DFT results

According to RPBE//r2SCAN+rVV10, the reaction Zr(CF3COO)4* → Zr vacancy + Zr(CF3COO)4(g) at a top Zr atom (originally bonded to 6 F; already out on the surface, 6.4 Å from its lattice site) on fluorinated (-111)-oriented slab of monoclinic ZrO2 with 18.0 × 10¹⁴ fluorine atoms per cm² (restructured surface, 1.33 nm² supercell) (remark: not checked against measurements; crowded by its periodic images; includes a rearrangement of the surface; the surface has many rebuilt forms, and lower ones may exist; the surface is metastable, as it has a lower form) has an energy cost of releasing the etch product from the surface into the gas phase of 0.04 eV.

According to HSE06-D3(BJ)//r2SCAN+rVV10, the reaction Hf(OCH3)3* + F* → Hf vacancy + HfF(OCH3)3(g) at a top Hf atom (originally bonded to 6 F) on HfF4(-111) (cell area 1.78 nm²) (remark: not checked against measurements) has an energy cost of releasing the etch product from the surface into the gas phase of 3.52 eV.

At the ωB97M-V//r2SCAN+rVV10 level, the reaction Sc(Me2amd)3* → Sc vacancy + Sc(Me2amd)3(g) (Me2amd = N,N'-dimethylacetamidinate) at a top Sc atom (originally bonded to 6 F) on ScF3(100) (6-fold coordinated site) (cell area 1.62 nm²) (remark: not checked against measurements; a state may be metastable; includes a rearrangement of the surface; the vacancy's form may be peculiar to r2SCAN+rVV10) shows an energy cost of releasing the etch product from the surface into the gas phase of 3.55 eV.

According to rev-vdW-DF2//r2SCAN+rVV10, the reaction Al(HCOO)2* + F* → Al vacancy + AlF(HCOO)2(g) at a top Al atom (originally bonded to 6 F) on α-AlF3(01-12) at its sixfold site (1.92 nm² cell) (remark: not checked against measurements; a state may be metastable) has an energy cost of releasing the etch product from the surface into the gas phase of 5.80 eV.